First-principles data

transition-state theory on rev-vdW-DF2//r2SCAN+rVV10 run on methylated amorphous SiO2 (a model of SiOCH), with 2.8 Si-CH3 and 1.4 OH per nm², trimethoxy(propyl)silane adsorbed, 1.45 nm² cell (remark: not checked against measurements; one patch of a glass that a learned potential made; the slab may have a lower form) finished: Arrhenius activation energy of molecular desorption (250 °C) = 0.83 eV, log10 of the rate constant of molecular desorption in s⁻¹ (150 °C) = 9.8, log10 of the rate constant of molecular desorption in s⁻¹ (250 °C) = 11.7, log10 of the rate constant of molecular desorption in s⁻¹ (350 °C) = 12.9
transition-state theory on rev-vdW-DF2//r2SCAN+rVV10 run on amorphous HfO2 surface with an OH density of 6.7 nm⁻², (cyclopentadienyl)tris(dimethylamido)hafnium adsorbed on a full inhibitor layer of 3-hexyne (bound by hexyne + H* → C6H11*; 2.5 per nm²), less one molecule per cell,, 1.19 nm² cell (remark: not checked against measurements; one patch of a glass that a learned potential made; with estimated vibrations) finished: Arrhenius activation energy of molecular desorption (250 °C) = 0.86 eV, log10 of the rate constant of molecular desorption in s⁻¹ (150 °C) = 8.8, log10 of the rate constant of molecular desorption in s⁻¹ (250 °C) = 10.8, log10 of the rate constant of molecular desorption in s⁻¹ (350 °C) = 12.1
transition-state theory on optB88-vdW//r2SCAN+rVV10 run on amorphous Ta2O5 surface with an OH density of 4.7 nm⁻², (cyclopentadienyl)tris(dimethylamido)hafnium adsorbed, 1.27 nm² cell (remark: not checked against measurements; one patch of a glass that a learned potential made; the slab has a lower form) finished: Arrhenius activation energy of molecular desorption (250 °C) = 1.88 eV, log10 of the rate constant of molecular desorption in s⁻¹ (150 °C) = -0.4, log10 of the rate constant of molecular desorption in s⁻¹ (250 °C) = 3.9, log10 of the rate constant of molecular desorption in s⁻¹ (350 °C) = 6.8, log10 of the rate constant of molecular desorption in s⁻¹ (450 °C) = 8.8
transition-state theory on optB88-vdW//r2SCAN+rVV10 run on OH-terminated a-MoO3 (4.1 OH/nm²) as a model for molybdenum native oxide, MoCl5 adsorbed, 1.46 nm² cell (remark: not checked against measurements; one patch of a glass that a learned potential made) finished: Arrhenius activation energy of molecular desorption (250 °C) = 1.11 eV, log10 of the rate constant of molecular desorption in s⁻¹ (150 °C) = 4.3, log10 of the rate constant of molecular desorption in s⁻¹ (250 °C) = 6.8, log10 of the rate constant of molecular desorption in s⁻¹ (350 °C) = 8.5, log10 of the rate constant of molecular desorption in s⁻¹ (450 °C) = 9.7
transition-state theory on optB88-vdW//r2SCAN+rVV10 run on clean Cu(111) surface, TaCl5 adsorbed, 0.88 nm² cell (remark: not checked against measurements) finished: Arrhenius activation energy of molecular desorption (250 °C) = 0.89 eV, log10 of the rate constant of molecular desorption in s⁻¹ (150 °C) = 6.0, log10 of the rate constant of molecular desorption in s⁻¹ (250 °C) = 8.0, log10 of the rate constant of molecular desorption in s⁻¹ (350 °C) = 9.4, log10 of the rate constant of molecular desorption in s⁻¹ (450 °C) = 10.3
transition-state theory on HSE06-D3(BJ)//r2SCAN+rVV10 run on hydroxylated monoclinic ZrO2(-111), with 4.5 bridging OH per nm², bis(ethylcyclopentadienyl)ruthenium adsorbed on a full inhibitor layer of acetylacetone (enol) (bound by Hacac + OH* → C5H7O2* + H2O; 3.0 per nm²), 1.33 nm² cell (remark: not checked against measurements; with estimated vibrations) finished: Arrhenius activation energy of molecular desorption (250 °C) = 0.59 eV, log10 of the rate constant of molecular desorption in s⁻¹ (150 °C) = 11.2, log10 of the rate constant of molecular desorption in s⁻¹ (250 °C) = 12.6
transition-state theory on rev-vdW-DF2//r2SCAN+rVV10 run on amorphous WO3 with 4.1 OH per nm² (a model of tungsten's native oxide), tris(acetylacetonato)ruthenium adsorbed, 1.46 nm² cell (remark: not checked against measurements; one patch of a glass that a learned potential made) finished: Arrhenius activation energy of molecular desorption (250 °C) = 1.23 eV, log10 of the rate constant of molecular desorption in s⁻¹ (150 °C) = 5.2, log10 of the rate constant of molecular desorption in s⁻¹ (250 °C) = 8.0, log10 of the rate constant of molecular desorption in s⁻¹ (350 °C) = 9.9, log10 of the rate constant of molecular desorption in s⁻¹ (450 °C) = 11.3
transition-state theory on optB88-vdW//r2SCAN+rVV10 run on clean TiN(100) surface, bis(tert-butylimido)bis(dimethylamido)molybdenum adsorbed on a full inhibitor layer of 3-hexyne (bound by hexyne → C6H9* + ½ H2; 2.8 per nm²), less one molecule per cell,, 1.78 nm² cell (remark: not checked against measurements; with estimated vibrations) finished: Arrhenius activation energy of molecular desorption (250 °C) = 1.20 eV, log10 of the rate constant of molecular desorption in s⁻¹ (150 °C) = 5.3, log10 of the rate constant of molecular desorption in s⁻¹ (250 °C) = 8.1, log10 of the rate constant of molecular desorption in s⁻¹ (350 °C) = 10.0
transition-state theory on rev-vdW-DF2//r2SCAN+rVV10 run on bare Mo(110), isopropoxodimethylaluminium adsorbed, 1.12 nm² cell (remark: this method missed its lab check on desorption) finished: Arrhenius activation energy of molecular desorption (250 °C) = 2.47 eV, log10 of the rate constant of molecular desorption in s⁻¹ (150 °C) = -9.3, log10 of the rate constant of molecular desorption in s⁻¹ (250 °C) = -3.6, log10 of the rate constant of molecular desorption in s⁻¹ (350 °C) = 0.2, log10 of the rate constant of molecular desorption in s⁻¹ (450 °C) = 2.9
transition-state theory on r2SCAN+rVV10 run on bare Ru(0001), bis(cyclopentadienyl)nickel adsorbed, 1.01 nm² cell (remark: crowded by its periodic images; the adsorbed molecule has a nearly broken bond) finished: Arrhenius activation energy of molecular desorption (250 °C) = 4.04 eV, log10 of the prefactor of molecular desorption in s⁻¹ (250 °C) = 18.6, log10 of the rate constant of molecular desorption in s⁻¹ (150 °C) = -29.5, log10 of the rate constant of molecular desorption in s⁻¹ (250 °C) = -20.2, log10 of the rate constant of molecular desorption in s⁻¹ (350 °C) = -14.0, log10 of the rate constant of molecular desorption in s⁻¹ (450 °C) = -9.5
transition-state theory on HSE06-D3(BJ)//r2SCAN+rVV10 run on amorphous Al2O3 surface with an OH density of 7.2 nm⁻², iodoethane adsorbed, 1.11 nm² cell (remark: not checked against measurements; one patch of a glass that a learned potential made; the slab has a lower form) finished: Arrhenius activation energy of molecular desorption (250 °C) = 0.66 eV, log10 of the rate constant of molecular desorption in s⁻¹ (150 °C) = 8.5, log10 of the rate constant of molecular desorption in s⁻¹ (250 °C) = 10.1, log10 of the rate constant of molecular desorption in s⁻¹ (350 °C) = 11.1, log10 of the rate constant of molecular desorption in s⁻¹ (450 °C) = 11.8
transition-state theory on optB88-vdW//r2SCAN+rVV10 run on clean W(110) surface, tetrakis(tert-butoxo)hafnium adsorbed on a full inhibitor layer of butanal (bound by butanal → C4H7O* + ½ H2; 4.0 per nm²), less one molecule per cell,, 1.48 nm² cell (remark: not checked against measurements; with estimated vibrations) finished: Arrhenius activation energy of molecular desorption (250 °C) = 1.33 eV, log10 of the rate constant of molecular desorption in s⁻¹ (150 °C) = 4.9, log10 of the rate constant of molecular desorption in s⁻¹ (250 °C) = 8.0, log10 of the rate constant of molecular desorption in s⁻¹ (350 °C) = 10.0
transition-state theory on HSE06-D3(BJ)//r2SCAN+rVV10 run on amorphous Si3N4 with 4.3×10¹⁴ cm⁻² NH2 and 4.3×10¹⁴ cm⁻² NH, Mo(CO)6 adsorbed on a full inhibitor layer of 2,2,6,6-tetramethyl-3,5-heptanedione (enol) (bound by Hthd + NH2* → C11H19O2* + NH3; 1.7 per nm²), less one molecule per cell,, 1.16 nm² cell (remark: not checked against measurements; one patch of a glass that a learned potential made; the reference layer relaxed to a lower form; the slab has a lower form; with estimated vibrations) finished: Arrhenius activation energy of molecular desorption (250 °C) = 0.64 eV, log10 of the rate constant of molecular desorption in s⁻¹ (150 °C) = 8.8, log10 of the rate constant of molecular desorption in s⁻¹ (250 °C) = 10.3, log10 of the rate constant of molecular desorption in s⁻¹ (350 °C) = 11.2
transition-state theory on optB88-vdW//r2SCAN+rVV10 run on disordered RuO2 layer on Ru(0001), with 3.8 OH per nm² (a model of ruthenium's native oxide), MoCl5 adsorbed on a full inhibitor layer of (dimethylamino)trimethylsilane (bound by SiMe3(NMe2) + H* → SiC3H9* + C2H7N; 2.5 per nm²), 1.57 nm² cell (remark: not checked against measurements; its electronic state is in doubt; one patch of a glass that a learned potential made; with estimated vibrations) finished: Arrhenius activation energy of molecular desorption (400 °C) = 0.67 eV, log10 of the rate constant of molecular desorption in s⁻¹ (250 °C) = 10.3, log10 of the rate constant of molecular desorption in s⁻¹ (400 °C) = 11.8, log10 of the rate constant of molecular desorption in s⁻¹ (550 °C) = 12.7
transition-state theory on optB88-vdW//r2SCAN+rVV10 run on Cu2O(100) with 5.6×10¹⁴ cm⁻² bridging OH (copper native oxide model), tetrakis(dimethylamido)hafnium adsorbed on a full inhibitor layer of bis(dimethylamino)dimethylsilane (bound by SiMe2(NMe2)2 + H* → SiC4H12N* + C2H7N; 1.4 per nm²), 1.43 nm² cell (remark: not checked against measurements; with estimated vibrations) finished: Arrhenius activation energy of molecular desorption (250 °C) = 1.02 eV, log10 of the rate constant of molecular desorption in s⁻¹ (150 °C) = 7.0, log10 of the rate constant of molecular desorption in s⁻¹ (250 °C) = 9.3, log10 of the rate constant of molecular desorption in s⁻¹ (350 °C) = 10.9
transition-state theory on r2SCAN+rVV10 run on AlN(0001) with 0.75 ML NH2 + 0.25 ML NH3 on the surface Al atoms, MoOF4 adsorbed, 1.00 nm² cell (remark: not checked against measurements; includes a surface proton's move; the polar slab has an unscreened field) finished: Arrhenius activation energy of molecular desorption (250 °C) = 1.06 eV, log10 of the prefactor of molecular desorption in s⁻¹ (250 °C) = 18.5, log10 of the rate constant of molecular desorption in s⁻¹ (150 °C) = 5.9, log10 of the rate constant of molecular desorption in s⁻¹ (250 °C) = 8.3, log10 of the rate constant of molecular desorption in s⁻¹ (350 °C) = 10.0, log10 of the rate constant of molecular desorption in s⁻¹ (450 °C) = 11.1